DFT results

orthorhombic intermetallic EuPtIn in Pnma, orthorhombic
functional: r²SCAN
mean Bader basin volume (Eu): 19.8 Å³
mean Bader basin volume (Pt): 28.8 Å³
mean Bader basin volume (In): 21.5 Å³

monoclinic tin vanadium chloride (SnV2Cl6) in C2/m, monoclinic
functional: r²SCAN+U+rVV10
mean Bader basin volume (Sn): 22.2 Å³
mean Bader basin volume (V): 11.5 Å³
mean Bader basin volume (Cl): 29.1 Å³

tetragonal mercury cadmium oxide (HgCd4O5) in I4/m, tetragonal
functional: r²SCAN
mean Bader basin volume (Hg): 17.3 Å³
mean Bader basin volume (Cd): 13.9 Å³
mean Bader basin volume (O): 12.0 Å³

monoclinic intermetallic TaPd2Au2 in C2/m, monoclinic
functional: r²SCAN
mean Bader basin volume (Ta): 13.0 Å³
mean Bader basin volume (Pd): 15.8 Å³
mean Bader basin volume (Au): 17.9 Å³

rhombohedral intermetallic BaPdPtZn in R3m, rhombohedral
functional: r²SCAN
mean Bader basin volume (Ba): 28.0 Å³
mean Bader basin volume (Pd): 23.1 Å³
mean Bader basin volume (Pt): 26.4 Å³
mean Bader basin volume (Zn): 16.5 Å³

tetragonal intermetallic Ti5Mo4In in P4/mmm, tetragonal
functional: r²SCAN
mean Bader basin volume (Ti): 10.9 Å³
mean Bader basin volume (Mo): 21.4 Å³
mean Bader basin volume (In): 24.1 Å³

rhombohedral YNb3(PO4)6 in R3, rhombohedral
functional: r²SCAN
mean Bader basin volume (Y): 12.4 Å³
mean Bader basin volume (Nb): 8.9 Å³
mean Bader basin volume (P): 2.8 Å³
mean Bader basin volume (O): 16.8 Å³

orthorhombic intermetallic BaAg2In5 in Immm, orthorhombic
functional: r²SCAN
mean Bader basin volume (Ba): 29.3 Å³
mean Bader basin volume (Ag): 24.0 Å³
mean Bader basin volume (In): 26.1 Å³